Relaxed structures from a DFT study of the aqueous cleavage of the Si-Si bond of Si(SiH3)(OH)2-SiH3 (a cluster model of silicon) by F⁻; no further explicit waters

They can include metastable forms and fragments. Learned potentials proposed many of the starting structures.

The reactants' complex (1 F, 8 H, 2 O and 3 Si atoms, charge -1, singlet), relaxed in B3LYP-D4 in a continuum of water:
14
pbc="F F F"
O -0.485 0.908 -1.527
Si -0.412 0.309 -0.017
O -1.909 0.242 0.735
Si 0.803 1.788 1.349
Si 0.508 -1.868 -0.026
F -0.751 -0.504 -3.425
H -0.609 0.251 -2.392
H -2.554 -0.403 0.403
H 2.202 1.923 0.858
H 0.189 3.146 1.357
H 0.862 1.303 2.756
H 1.805 -1.906 -0.757
H -0.409 -2.848 -0.675
H 0.762 -2.344 1.363

The products' complex (1 F, 8 H, 2 O and 3 Si atoms, charge -1, singlet), relaxed in B3LYP-D4 in a continuum of water:
14
pbc="F F F"
O 1.154 1.429 -1.108
Si -0.217 1.731 -0.413
O -0.182 1.944 1.247
Si -1.929 0.209 -0.941
Si 1.736 -1.861 0.696
F -0.843 3.203 -0.828
H 1.163 -2.101 -0.65
H 0.313 1.277 1.748
H -1.646 -1.136 -0.365
H -3.263 0.631 -0.423
H -2.07 0.031 -2.414
H 3.053 -1.19 0.571
H 0.817 -1.007 1.488
H 1.914 -3.16 1.393

An intermediate (1 F, 8 H, 2 O and 3 Si atoms, charge -1, singlet), relaxed in B3LYP-D4 in a continuum of water:
14
pbc="F F F"
O 0.253 1.105 1.748
Si -0.489 0.33 0.428
O -1.882 -0.621 0.641
Si 0.915 -1.625 0.78
Si 0.274 0.79 -1.777
F -1.541 1.768 0.216
H -0.062 2.013 1.881
H -2.704 -0.123 0.506
H 0.673 -2.722 -0.219
H 0.81 -2.319 2.11
H 2.383 -1.338 0.639
H -0.835 0.802 -2.78
H 0.93 2.13 -1.881
H 1.276 -0.192 -2.292

An intermediate (1 F, 8 H, 2 O and 3 Si atoms, charge -1, singlet), relaxed in B3LYP-D4 in a continuum of water:
14
pbc="F F F"
O -1.787 0.373 0.204
Si -0.616 1.471 0.427
O -1.186 2.864 -0.236
Si 1.49 0.822 -0.359
Si -0.557 -2.603 -0.062
F -0.449 1.761 2.026
H -1.464 -0.61 0.126
H -0.657 3.673 -0.156
H 1.386 0.383 -1.773
H 2.428 1.975 -0.286
H 2.033 -0.289 0.462
H 0.293 -3.127 1.092
H 0.466 -2.825 -1.172
H -1.379 -3.868 -0.293
